Computed values

In experiments on BaTe (cubic, Fm-3m), the electron affinity is 1.43 eV (298 K) and the ionisation energy is 4.8 eV (298 K, photoelectric threshold). When the (100) surface of rock-salt BaTe (space group Fm-3m) is calculated with r2SCAN+rVV10, the semilocal electron affinity is 2.66 eV and the semilocal ionisation energy is 4.58 eV.
When the Ga2Mg2Te5 (0001) surface (space group P-3m1) is calculated with r2SCAN+rVV10, the semilocal electron affinity is 4.08 eV and the semilocal ionisation energy is 4.59 eV.
We ran r2SCAN+rVV10 on the BeGeAsP (010) surface (space group Cc) and found that its semilocal electron affinity is 4.37 eV and its semilocal ionisation energy is 5.30 eV.
When the Na4SeS (101) surface (space group P4/mmm) is calculated with r2SCAN+rVV10, the semilocal electron affinity is 1.17 eV and the semilocal ionisation energy is 4.14 eV.
We ran r2SCAN+rVV10 on the BiSrO2Cl (010) surface (space group Cmcm) and found that its semilocal electron affinity is 2.35 eV and its semilocal ionisation energy is 6.19 eV.
When the (110) surface of Bi2MgO6 (space group P42/mnm) is calculated with r2SCAN+U+rVV10 (remark: about 1.5 eV less on a face of like energy; a learned potential puts a cut that couldn't be used 0.08 J/m² lower), the semilocal electron affinity is 7.79 eV and the semilocal ionisation energy is 7.93 eV.
Measurements on SnSe2 (P-3m1) find an electron affinity of 5.18 eV (n-type). We ran r2SCAN+rVV10 on the (111) surface of SnSe2 (tin(IV) selenide) (space group Fdd2) and found that its semilocal electron affinity is 4.36 eV and its semilocal ionisation energy is 6.19 eV.
When the (110) surface of Pb2SiS6 (space group Ibam) is calculated with r2SCAN+rVV10 (remark: the crystal distorts in a learned potential), the semilocal electron affinity is 4.45 eV and the semilocal ionisation energy is 5.43 eV.